Computed values

Zn5TeSe4 (No. 71)
functional: MACE-MPA-0 (machine-learned potential)
remark: without LO-TO splitting
ω_max(Γ): 170 cm⁻¹

AlZnSrBa (No. 160)
functional: LDA
mean atomic volume: 34 Å³ per atom

LuZn (Pm-3m), on the lattice of ScZn
functional: GGA-PBEsol
single-crystal elastic constant C44: 77.84 GPa
ν_H: 0.314
speed of sound (longitudinal, polycrystalline): 4.065 km s⁻¹
aggregate shear-wave velocity V_S: 2.117 km s⁻¹
Θ_D (elastic): 269.0 K

Ca2Br3F (No. 224)
functional: HSE
remark: doubtful: it includes the strain energy of another functional's geometry
formation energy: -2.4 eV atom⁻¹

Cd2Mg2Ca (No. 139)
functional: HSE12s
electronic density of states near the Fermi level (within about 0.2 eV): 0.510 states/eV per atom

Sn2AsI (R-3m)
functional: HSEsol
calculated energy gap: 0.0 eV

Pd5Mg (No. 65), pressurized to 3 GPa
functional: PET-OMat-S (machine-learned potential)
remark: without LO-TO splitting
ω_max(Γ): 260 cm⁻¹

TaMo2 (Cmmm)
functional: r²SCAN
bulk resistivity at room temperature: 5 uOhm cm

TlLi2PO4 (No. 121)
functional: HSE
formation energy: -2.1 eV atom⁻¹

TiPb2S3Se3 (P3m1), on the lattice of TiSn2S3Se3
functional: rVV10
minimum optical phonon frequency ω_min at the Γ point (imaginary modes negative): 12.58 cm⁻¹

LuCaS2 (No. 194)
functional: r²SCAN
density: 5.500 g cm⁻³
mean nearest-neighbor separation: 2.730 angstrom
unit-cell edge length a: 3.846 angstrom
c lattice constant: 13.16 angstrom
⟨d_NN⟩ (Lu site, 6-fold coordination): 2.696 angstrom

SnSiP2 (No. 122)
functional: HSE
electronic density of states near the Fermi level (within about 0.2 eV): 0.038 states/eV per atom

Cd2SnO4 (Pbam), -1.2% biaxial strain in the (100) plane
functional: r2SCAN+SOC
strain energy E_s: 2.858 meV atom⁻¹
mean biaxial stress (tension positive): -3.058 GPa

BaAs3 (No. 12)
functional: WC
remark: doubtful: it includes the strain energy of another functional's geometry
formation energy: -0.6 eV atom⁻¹

tetragonal WO3 (No. 130)
functional: HSE
formation energy: -2.1 eV atom⁻¹
measured: WO3 (yellow, P21/c): formation enthalpy -840 kJ/mol (298 K)

Al3ScN4 (No. 160), +1.5% equibiaxial strain in (0001)
functional: GGA-PBEsol
calculated lowest direct band-gap energy E_dir: 3.150 eV

Ga7P3As2Sb2 (No. 160)
functional: r²SCAN
remark: without LO-TO splitting
ω_max(Γ): 366 cm⁻¹

Al3NPAs (Imm2)
functional: PET-OMat-S (machine-learned potential)
K_0: 95 GPa

PdPtCo2Si2 (No. 99)
functional: PET-OMat-S (machine-learned potential)
mean atomic volume: 13 Å³ per atom

KRb2I3 (No. 164)
functional: r²SCAN
effective mass of electrons: 0.34 m0

InZr4SiN2 (No. 187)
functional: WC
electronic density of states near the Fermi level (within about 0.2 eV): 0.408 states/eV per atom

CoK2F2Br2 (No. 12)
functional: HSE
remark: without LO-TO splitting
ω_max(Γ): 466 cm⁻¹

Li2TeO3 (P321)
functional: r²SCAN
remark: doubtful
directionally averaged hole effective mass (harmonic mean): 2.354 m0

Mg2SnGeSe6 (R3)
functional: SevenNet-l3i5 (machine-learned potential)
minimum optical phonon frequency ω_min at the Γ point (imaginary modes negative): 55.28 cm⁻¹